{"formula": "tetragonal Au3Al", "sg": "No. 140", "xc": "DFT (PBEsol)", "V/N [Å³ per atom]": 17}
{"formula": "Ba2ZnF6", "sg": "I4/mmm", "xc": "HSE06 hybrid DFT", "theoretical E_gap [eV]": 7.2}
{"formula": "tetragonal Nb2TiMo", "sg": "No. 123", "case": "constrained to the Nb2WMo lattice", "xc": "r2SCAN meta-GGA", "bulk modulus B [GPa]": 185}
{"formula": "tetragonal MoNi2Ga", "sg": "No. 123", "xc": "LDA+SOC", "density of states within about 0.2 eV of the Fermi energy [states/eV per atom]": 0.812, "average band velocity magnitude at EF [10⁵ m/s]": 3.755}
{"formula": "orthorhombic Pd5Ag2Cu2Sn3", "sg": "No. 44", "xc": "WC", "density of states within about 0.4 eV of the Fermi energy [states/eV per atom]": 0.385}
{"formula": "trigonal MgPbSnTe3", "sg": "No. 156", "xc": "BEEF-vdW", "bulk modulus B [GPa]": 39}
{"formula": "rhombohedral ZnSc2SnO6", "sg": "No. 146", "xc": "QSGW", "theoretical Eg^dir [eV]": 6.117}
{"formula": "TlFeSe2", "sg": "C2/m", "case": "-2% uniaxial strain along [010]", "xc": "DFT (PBEsol)", "remark": "not the ground state; doubtful", "density of states within about 0.2 eV of the Fermi energy [states/eV per atom]": 0.635, "energy relative to the unstrained structure [meV atom⁻¹]": 2.967, "stress along the uniaxial loading direction (positive for tension) [GPa]": -2.021}
{"formula": "monoclinic Ba4RuAu", "sg": "No. 12", "xc": "DFT (PBEsol)", "theoretical E_gap [eV]": 0.0}
{"formula": "Al2B4PAs5", "sg": "Cm", "xc": "DFT (PBEsol)", "average electron effective mass [m_e]": 0.31}
{"formula": "trigonal ZrSnPtSe6", "sg": "No. 156", "xc": "SevenNet-0 (machine-learned potential)", "remark": "doubtful: it includes the strain energy of another functional's geometry", "formation energy from the elements [eV atom⁻¹]": -0.7}
{"formula": "trigonal Na2TiN2", "sg": "No. 164", "case": "constrained to the Cu2TiN2 lattice", "xc": "HSE06 hybrid DFT", "remark": "doubtful: the result may have an error that comes from the set-up or the analysis", "elastic stiffness coefficient c44 [GPa]": 60.05}
{"formula": "orthorhombic Gd3AsO7", "sg": "No. 20", "xc": "MACE-MPA-0 (machine-learned potential)", "V/N [Å³ per atom]": 13}
{"formula": "triclinic C14H4Br10", "sg": "No. 2", "case": "under 3 GPa", "xc": "HSE06+D3", "maximum first-shell bond length around hydrogen [angstrom]": 1.089, "relative volume change [%]": -17.35}
{"formula": "orthorhombic HgCl2", "sg": "No. 62", "observed": "band gap = 4.4 eV", "xc": "TASK", "theoretical Eg^dir [eV]": 4.287}
{"formula": "monoclinic MnPdSb4", "sg": "No. 10", "case": "AFM ↑↑↓↓", "xc": "HSE06 hybrid DFT", "density of states within about 0.4 eV of the Fermi energy [states/eV per atom]": 0.355, "highest spin moment of any atom [μ_B]": 3.144}
{"formula": "AgCdSbS4", "sg": "I-4", "case": "on the lattice of AgCdPS4", "xc": "EV93", "average electron effective mass [m_e]": 0.41}
{"formula": "rhombohedral GaAl2B2P5", "sg": "No. 160", "case": "constrained to the GaAl2B2As5 lattice", "xc": "GW (G0W0@r2SCAN)", "strong optical absorption onset E_onset at 10 μm⁻¹ [eV]": 3.184, "spectral reflectance at 589 nm [%]": 27.54, "optical constant n at 589 nm": 3.208, "Im(ñ) at 589 nm": 0.021, "optical constant n at 193 nm": 2.027, "Im(ñ) at 193 nm": 3.150}
{"formula": "triclinic Mg4TeSeS10", "sg": "No. 2", "case": "under 1 GPa", "xc": "DFT (PBEsol)", "density of states within about 0.4 eV of the Fermi energy [states/eV per atom]": 0.222}
{"formula": "orthorhombic ZrNiGe", "sg": "No. 62", "xc": "MACE-MPA-0 (machine-learned potential)", "V/N [Å³ per atom]": 16}
{"formula": "orthorhombic CsRbLi2Br4", "sg": "No. 44", "xc": "HSE06 hybrid DFT", "theoretical Eg^dir [eV]": 5.317}
{"formula": "orthorhombic YZn2AlGa", "sg": "No. 28", "xc": "r2SCAN meta-GGA", "formation energy from the elements [eV atom⁻¹]": -0.5}
{"formula": "tetragonal Tl2HCl", "sg": "No. 123", "xc": "r2SCAN meta-GGA", "directional harmonic mean hole mass ⟨1/mh*⟩⁻¹ [m_e]": 0.330, "polycrystalline shear modulus in the Voigt-Reuss-Hill approximation [GPa]": 6.95, "VRH Young's modulus [GPa]": 18.86, "elastic stiffness coefficient c11 [GPa]": 31.16, "elastic stiffness coefficient c12 [GPa]": 27.56}
{"formula": "cubic Kr", "sg": "No. 229", "case": "under 1 GPa", "observed": "Kr (solid, Fm-3m) at ambient pressure: band gap = 11.7 eV (from Wannier series limit, n=2 and 3 lines, optical exciton series)", "xc": "HISS", "theoretical E_gap [eV]": 9.4}